{"compound": "Zr4NiP (zirconium nickel phosphide)", "space_group": "I422", "method": "DFT-r2SCAN", "density ρ [g/cm³]": 6.82, "cohesive energy [eV per atom]": 5.88, "electronic density of states at the Fermi level N(E_F) [per eV per atom]": 1.03}
{"compound": "dibarium nitride", "space_group": "R-3m", "method": "optB86b-vdW", "density ρ [g/cm³]": 4.74, "decomposition energy ΔE_d (compound minus competing phases) [meV per atom]": -17, "electronic density of states at the Fermi level N(E_F) [per eV per atom]": 0.77}
{"compound": "Li-Ag compound Li5Ag", "space_group": "C2/m", "method": "DFT-PBEsol", "density ρ [g/cm³]": 2.29, "decomposition energy ΔE_d (compound minus competing phases) [meV per atom]": 1, "electronic density of states at the Fermi level N(E_F) [per eV per atom]": 0.42}
{"compound": "Sc5As4S", "space_group": "Immm", "method": "DFT-r2SCAN", "density ρ [g/cm³]": 4.63, "decomposition energy ΔE_d (compound minus competing phases) [meV per atom]": 3, "cohesive energy [eV per atom]": 5.18, "electronic density of states at the Fermi level N(E_F) [per eV per atom]": 0.20}
{"compound": "ordered Mg0.25Zn0.75Se", "space_group": "P-43m", "method": "r²SCAN+rVV10", "density ρ [g/cm³]": 4.77, "decomposition energy ΔE_d (compound minus competing phases) [meV per atom]": 20, "cohesive energy [eV per atom]": 3.18}
{"compound": "Ba3Sb2S7", "space_group": "C2/c", "method": "r²SCAN+rVV10", "density ρ [g/cm³]": 4.21, "decomposition energy ΔE_d (compound minus competing phases) [meV per atom]": -18, "cohesive energy [eV per atom]": 4.28}
{"compound": "HfCrSi (hafnium chromium silicide)", "space_group": "Pnma", "method": "DFT-r2SCAN", "density ρ [g/cm³]": 9.04, "decomposition energy ΔE_d (compound minus competing phases) [meV per atom]": -27, "cohesive energy [eV per atom]": 5.44, "electronic density of states at the Fermi level N(E_F) [per eV per atom]": 0.53}
{"compound": "Na2Y2O7B2", "space_group": "P21/c", "method": "DFT-r2SCAN", "density ρ [g/cm³]": 3.99, "decomposition energy ΔE_d (compound minus competing phases) [meV per atom]": -8, "cohesive energy [eV per atom]": 6.31}
{"compound": "SrBi2O6 (strontium bismuth oxide)", "space_group": "P-31m", "method": "DFT-r2SCAN", "density ρ [g/cm³]": 6.91, "decomposition energy ΔE_d (compound minus competing phases) [meV per atom]": 22, "cohesive energy [eV per atom]": 4.06}
{"compound": "tsumoite (bismuth monotelluride)", "experiment": "density 8.16 g/cm³ (tsumoite, natural mineral, directly measured)", "method": "r²SCAN+D4", "density ρ [g/cm³]": 7.91, "decomposition energy ΔE_d (compound minus competing phases) [meV per atom]": 3, "electronic density of states at the Fermi level N(E_F) [per eV per atom]": 0.02}
{"compound": "Y4Ga2O (yttrium gallium oxide)", "space_group": "P21/m", "method": "DFT-PBEsol", "density ρ [g/cm³]": 5.15, "decomposition energy ΔE_d (compound minus competing phases) [meV per atom]": 66, "electronic density of states at the Fermi level N(E_F) [per eV per atom]": 0.47}
{"compound": "Sc6As5Te", "space_group": "C2/m", "method": "DFT-PBEsol", "density ρ [g/cm³]": 5.20, "decomposition energy ΔE_d (compound minus competing phases) [meV per atom]": 17, "electronic density of states at the Fermi level N(E_F) [per eV per atom]": 0.21}